With rVV10, we obtain for monoclinic SbBN2 (space group C2/m, no. 12) an average volume per atom of 14.1 Å³/atom. Calculations on hexagonal W3ReSe8 (space group P-6m2, no. 187) with PBE+D3(BJ) yield an average volume per atom of 19.7 Å³/atom. With TPSS, we obtain for rhombohedral YAl3O6 (space group R3, no. 146) a calculated band-gap energy of 5.38 eV. With DFT-PBE, we obtain for cubic TiPdAgGa (space group F-43m, no. 216) an average volume per atom of 16.1 Å³/atom. Calculations on hexagonal AlBNP (space group P-6m2, no. 187) (-0.8% (0001) biaxial strain) with PBE+D3(BJ) (remark: doubtful) yield a static dielectric constant of 15.9. Calculations on HfN (space group P63/mmc) with DFT-PBEsol yield a lowest Γ-point phonon frequency excluding acoustic modes (imaginary reported as negative) of 131.4 1/cm. Calculations on ThCr2Si2-type LaCo2P2 with DFT-PBEsol yield a magnetization M of 0.16 μB per atom. Experimentally, LaCo2P2 (I4/mmm) has a saturation moment per atom of 0.16 μB. Calculations on rhombohedral Co3Ni2Si10 (space group R-3m, no. 166) with DFT-PBEsol yield a density of electronic states g(E) within roughly 0.4 eV on either side of the Fermi level of 0.234 states/eV per atom. Calculations on trigonal GaVC2 (space group P3m1, no. 156) with revPBE yield an average volume per atom of 12.8 Å³/atom. With DFT-PBE, we obtain for W2IrAg (space group Pmm2) a lowest Γ-point phonon frequency excluding acoustic modes (imaginary reported as negative) of 81.43 1/cm. With DFT-PBEsol, we obtain for tetragonal Sr2HfNbO6 (space group P4/mmm, no. 123) (external pressure of 6 GPa) a calculated band-gap energy of 0.00 eV. Calculations on tetragonal FeSe (space group P4/nmm, no. 129) with DFT (LDA) (remark: not the ground state; doubtful) yield a density of electronic states g(E) within roughly 0.2 eV on either side of the Fermi level of 0.764 states/eV per atom and a ⟨v_F⟩ of 2.475 10⁵ m/s. With DFT-PBE, we obtain for trigonal GaSc2N3 (space group P-3m1, no. 164) an average volume per atom of 10.9 Å³/atom. Calculations on a two-dimensional crystal of InAlO3 with DFT-PBEsol (remark: doubtful) yield a VBM depth below vacuum of 7.96 eV. Calculations on monoclinic MgZrO3 (space group Cm, no. 8) (-1.2% (001) biaxial strain) with CHGNet 0.3.0 (machine-learned potential) yield an elastic strain energy of 2.272 meV/atom and an average in-plane normal stress (+ tensile, − compressive) of -2.411 GPa. With DFT-r2SCAN, we obtain for hexagonal Ta2NbN3 (space group P-62c, no. 190) an E_form of -1.35 eV atom⁻¹.